Computed values

Crystal; Symmetry; Case; Functional; Remark; Result
aqueous-phase Si–N bond cleavage by H2O in the silicon nitride model cluster Si(NH2)2F-NHSiH3; -; no further explicit waters, etchant at 1 mol/L, associative path; B3LYP-D4/C-PCM; "this method missed its lab check; probably overstates the barrier, as another protonated group would leave first; ωB97M-V's Si-N barriers are far below those from measured etch rates"; ΔG at 25 °C from the lower to the upper of the two points defining the ωB97M-V barrier 112.2 kJ mol⁻¹
gas-phase reaction HfCl4 → HfCl3 + Cl; -; -; PBE0-D3(BJ); not checked against measurements; "ΔH_rxn at 298 K 499.5 kJ mol⁻¹; ΔS_rxn (298 K, 1 bar) 144 J/(mol K)"
polar Pca2₁ phase of ZrO2 with 12.5 cat.% Nb and N on 6.25% of anion sites; -; no applied stress, Zr28Nb4O60N4 quasirandom supercell (one configuration), homogeneous reversal via polar-spacer layer interchange; r2SCAN+rVV10; "this method missed its lab check; real films switch at far lower fields"; "intrinsic coercive field for forward switching, from the steepest slope of the energy path 10.1 MV/cm; theoretical intrinsic coercivity from the steepest slope of the polarization-reversal path, backward 7.9 MV/cm"
coherently strained Ti on Al(110); -; 2 monolayers; r2SCAN+rVV10; -; "work function 3.25 eV; nearest-neighbour distance between first-layer atoms and substrate Al atoms 2.79 Å; absolute Hirshfeld spin moment per atom of the top layer 0.64 μ_B; first moment of the top layer's d-projected DOS relative to E_F 1.12 eV"
an isolated pair of neutral H and Se atoms; -; lowest electronic state found, classical scattering by the repulsive part of the potential, by centre-of-mass energy; scalar-relativistic r2SCAN; not checked against measurements; "momentum transfer cross-section σ_mt at a collision energy of 100 eV 0.907 Å²; momentum transfer cross-section σ_mt at a collision energy of 300 eV 0.393 Å²; momentum transfer cross-section σ_mt at a collision energy of 1000 eV 0.138 Å²; momentum transfer cross-section σ_mt at a collision energy of 3000 eV 0.0438 Å²"
MoH2(cyclo[CCHCHCHCH])Cp adsorbed on Mo(111); -; -; rev-vdW-DF2; this method missed its lab check; formation energy, ΔE_form, using solid Mo, CH4 gas and H2 gas as references 6.81 eV
(41-54) twin GB in MoP (WC prototype); -; -; PBEsol + Landauer transport; the same calculation in r2SCAN missed its lab check on pure metals' clean boundaries; "specific resistance (resistance × area) 1.62 fΩ m²; mean reflection coefficient for electrons 52.8 %; Landauer conductance per unit cross-sectional area 0.3260 ×10¹⁵ S/m²"
SiO2 on Si(001) under 1.5% biaxial compression; -; Si dangling bond (backed by three Si, a centre of the Pb family) near the interface, 0.9 Å from interface 1 on the Si side; HSE06; "one site in one model; this method missed its lab check"; isotropic Si-29 hyperfine coupling constant of the atom with the largest spin density, charge state 0 -293.4 MHz
the reaction HI* → H* + I* on Ni-terminated δ-Ni2Si(100) (axes b < a < c); -; -; r2SCAN+rVV10//rev-vdW-DF2; "the same calculation in rev-vdW-DF2 missed its lab check; the saddle is mainly another motion than the bond's breaking"; "activation barrier relative to the adsorbed reactant 0.05 eV; transition-state energy relative to the gas-phase reactant -0.82 eV"
Σ3 (112)[1-10] symmetric tilt grain boundary in fcc Rh; -; -; PBEsol; the same calculation in r2SCAN missed its lab check; E_GB 1.089 J/m^2
an O vacancy near the interface of Hf0.5Zr0.5O2/SiO2 on Si(001); -; 1.8 Å into the amorphous Hf0.5Zr0.5O2 from interface 3, the second interface of SiO2 with Hf0.5Zr0.5O2, at a site bonded to 1 Hf + 1 Si; r2SCAN; "one site in one model; a metastable level in HSE06; not converged with the cell's size; a lower structure may be missing; the same calculation in HSE06 missed its lab check"; E_t − E_v (+2/+1), Si 0.44 eV
wurtzite AlN with In on 8.33% of the cation sites; -; (0001) film at +1% biaxial strain, one quasi-random Al44In4N48 cell; PBEsol; the same calculation in HSE06 missed its lab check; computed band-gap energy (counting any defect levels) 3.2 eV
gaseous SnH(NMe2); -; name: (dimethylamido)hydridotin; CCSD(T)//ωB97X-D3(BJ); not checked against measurements; "vertical IP 8.43 eV; adiabatic IE 7.87 eV; vertical electron affinity (VEA) 0.38 eV; adiabatic electron affinity 0.58 eV; VDE (anion) 0.77 eV"
gas-phase dissociation BMe2(AsH3)⁺ → BMe(AsH3)⁺ + CH3; -; -; ωB97M-V//ωB97X-D3(BJ); not checked against measurements; dissociation energy D_0 4.85 eV
wurtzite BeO; -; substitutional lithium impurity at the beryllium site (LiBe), q = -1, n_def = 1 × 10²⁰ cm⁻³, no scattering by free carriers; HSE06 (partly with r2SCAN force constants) + T-matrix and Boltzmann transport; "the same calculation in r2SCAN missed its lab check on dopants that give free carriers; the defect's scattering is probably a little low"; "mean phonon-defect scattering rate at 3 THz (force-constant perturbation only) 0.29 ns⁻¹; mean phonon-defect scattering rate at 4 THz (force-constant perturbation only) 1.0 ns⁻¹; mean phonon-defect scattering rate at 6 THz (force-constant perturbation only) 7.1 ns⁻¹; mean phonon-defect scattering rate at 8 THz (force-constant perturbation only) 45 ns⁻¹; mean phonon-defect scattering rate at 12 THz (force-constant perturbation only) 71 ns⁻¹; mean phonon-defect scattering rate at 16 THz (force-constant perturbation only) 66 ns⁻¹"
an intermediate of the gas-phase ligand exchange InCp + AlH3 → InH + AlH2Cp; -; singlet, with both the old and the new bonds; ωB97X-D3(BJ); -; "separation of the aluminum and carbon atoms between which the reaction forms a bond 2.06 Å; Mayer bond order of the Al–C bond formed in the reaction 0.99"
substitutional Ge at the Ti site 4.7 Å below the Si-terminated C54-TiSi2(111) surface; -; a < b < c setting; BEEF-vdW on rescaled rev-vdW-DF2 geometries; "the same calculation in rev-vdW-DF2 missed its lab check on pure metals; the clean surface is partly reconstructed"; substitution energy of Ge for Ti relative to bulk Ge and bulk Ti 4.39 eV
gas-phase dissociation InCl3(NCMe) → InCl2(NCMe) + Cl; -; NCMe: acetonitrile; PBE0-D3(BJ)//ωB97X-D3(BJ); not checked against measurements; bond dissociation energy (BDE) at 0 K 3.91 eV
InN; P63mc; threading edge (a-type) dislocation, Burgers vector 1/3⟨11-20⟩, line along [0001], glide plane (1-100), lowest core structure found, dipole array with cores 19 Å apart; r2SCAN; "not checked against measurements; a filled level lies in the conduction band, which a lone core would probably empty"; "dislocation core energy per unit length (core radius r_c = b) 0.704 eV/Å; dislocation line energy (core + elastic) 1.602 eV/Å"
CH3 on an otherwise clean W(110) surface; -; molecular adsorption, coverage 0.88 nm⁻²; vdW-DF2; the same calculation in r2SCAN+rVV10 missed its lab check; binding energy to the surface (negative if bound) -1.91 eV
Sn(OH)3⁺ formation from gas-phase SnH(OH)3 (e⁻ + SnH(OH)3 → Sn(OH)3⁺ + H + 2e⁻); -; -; B2GP-PLYP-D3(BJ)//ωB97X-D3(BJ); not checked against measurements; thermochemical threshold at 0 K 11.01 eV
BFBr⁻ + Br dissociation channel of electron attachment to an isolated BFBr2 molecule; -; -; r2SCAN-D4//ωB97X-D3(BJ); not checked against measurements; thermochemical threshold at 0 K 2.84 eV
Heusler Cu2ZrAl; Fm-3m; r2SCAN structure; HSE06 + Boltzmann transport with a constant relaxation time; the same calculation in r2SCAN missed its lab check on Hall coefficients for a constant mean free path; ordinary Hall effect (OHE) coefficient at 295 K (weak field, negative for electrons) -2.05 ×10⁻¹⁰ m³/C
H2O* on Si-terminated NiSi2(111); -; -; rev-vdW-DF2; -; "d_min(O–Si), adsorbate O to surface Si 2.13 Å; length of the O–H bond in the adsorbed state 0.98 Å"
amorphous In-Ga-Zn oxide (In:Ga:Zn = 1:3:2); -; "O atom (neighbours Ga at 1.86 Å (which has 4 O), Ga at 1.88 Å (4 O), Ga at 2.20 Å (4 O); 2.91 Å from the defect) at an O vacancy holding one H (charge +1; as H on metal; the missing O was bonded to 1 In, 1 Ga and 1 Zn; nearest metals Zn at 1.7 Å, Ga at 2.0 Å, In at 2.6 Å, Ga at 3.1 Å and Ga at 3.2 Å)"; r2SCAN ΔSCF; "not checked against measurements; a learned potential made the glass; without the cell's charged background, about 0.2 eV higher per unit of positive charge"; O 1s chemical shift in binding energy, referenced to the average of all O sites in the defect-free film 0.18 eV
clean Ir(111); -; N atom (bonded to N) of intact adsorbed N2, coverage 0.98 × 10¹⁴ cm⁻²; PBEsol ΔSCF on r2SCAN+rVV10 geometries; not checked against measurements; ΔBE(N 1s) relative to N-bonded N in N2 gas, after adding the adsorbate-free surface work function Φ -5.32 eV
amorphous In-Ga oxide (In:Ga = 1:5); -; "Ga atom (neighbours O at 1.81, 1.84, 2.01 and 2.04 Å; nearest metal Ga at 2.82 Å; 3.49 Å from the defect) at an O vacancy (charge +1; the missing O was bonded to 3 Ga; nearest metals Ga at 1.5 Å, Ga at 1.9 Å, Ga at 2.1 Å, Ga at 3.2 Å and Ga at 3.5 Å)"; HSE06 on r2SCAN geometries; "a learned potential made the glass; this form is never the stable one in HSE06"; "atomic s spin population ρ_s in the PAW sphere 0.005 electrons; p-projected spin density integrated over the atomic PAW sphere 0.007 electrons; local d spin magnetization in the PAW sphere 0.002 electrons"
RuOF2 adsorbed on Ru(0001); -; -; detailed balance with unit sticking on rev-vdW-DF2; "this method missed its lab check on binding energies; some starts fell apart, so it may be short-lived"; "log10 k_des(200 °C) in s⁻¹ -26.4; log10 k_des(300 °C) in s⁻¹ -18.7; log10 k_des(400 °C) in s⁻¹ -13.4"
indium zinc oxide (amorphous, 2 In per 1 Zn); -; "In atom (bonded to 6 O; to 5 O without the defect; 2.79 Å from the defect) at interstitial H (charge -1; as a hydroxyl; nearest metals In at 2.5 Å, In at 2.8 Å, In at 2.8 Å, In at 3.1 Å and In at 3.4 Å)"; r2SCAN; "such values missed their lab check, which had only other elements; a learned potential made the glass; metals trap two of the electrons, and in HSE06 such forms are almost never as stable as charge +1; includes a lasting rearrangement of the glass"; "¹¹⁵In nuclear quadrupole coupling constant (C_Q) 183 MHz; EFG asymmetry parameter η 0.57"
Si(100)-(2×1) slab fully Br-capped at the dimers, one Br per dimer atom; -; etch step (*Si)2(*SiBr)SiBr + HBr(g) → (*Si)2SiBr2 + *SiHBr (HBr breaking the Si-Si dimer bond), lateral cell area of 1.18 nm²; r2SCAN+rVV10; -; "Si-Br separation at the saddle point (bond formed in the reaction) 3.26 Å; Si-H separation at the saddle point (bond formed in the reaction) 1.74 Å; r(Br-H) at the TS, bond broken 1.99 Å; Si-Si distance at the transition state, a bond that the reaction breaks 2.91 Å; lower bound on the imaginary-mode wavenumber of the transition state 536 cm⁻¹"
clean anatase TiO2(101); -; "surface O atom (bonded to Ti, and to Mo of the adsorbate; 0.3 Å above the adsorbate-free surface's top heavy atom) beside reacted MoF6 (split into F5Mo (on O and Ti) and F (on Ti)), coverage 0.86 × 10¹⁴ cm⁻²"; HSE06 ΔSCF on r2SCAN+rVV10 geometries; "its lab check passed, but had no case like this; other products may be lower; less sure, as electrons probably drifted into a level that the hole pulls down"; "oxygen 1s ionisation energy referred to the adsorbate-free surface's vacuum level after calibration against a single measured line 537.62 eV; XPS chemical shift of O 1s from the substrate component 1.98 eV"
NH2/NH-terminated β-Si3N4(0001) (6.0 NH2/nm², 6.0 NH/nm²); -; etch step (*N)2(*NH)Si(OH) + HCOOH(g) → (*N)(*NH)Si(OCHO)(OH) + *NH (HCOOH breaking the Si-N back bond (to *N)), periodic slab with a lateral area of 1.50 nm²; transition-state theory on HSE06-D3(BJ)//r2SCAN+rVV10 with a ωB97M-V cluster correction; "r2SCAN+rVV10 missed its lab check on barriers; a higher saddle may lie on the way"; "log₁₀ of the barrier-crossing rate (s⁻¹ per free site) from the gas phase at 25 °C and 1 Torr -20.5; log₁₀ of the barrier-crossing rate (s⁻¹ per free site) from the gas phase at 250 °C and 1 Torr -11.4; log₁₀ of the barrier-crossing rate (s⁻¹ per free site) from the gas phase at 600 °C and 1 Torr -6.3; log10 of the rate constant in s⁻¹ for passage from the adsorbed state through the TS at 25 °C -20.2; log10 of the rate constant in s⁻¹ for passage from the adsorbed state through the TS at 250 °C -6.2; log10 of the rate constant in s⁻¹ for passage from the adsorbed state through the TS at 600 °C 1.2"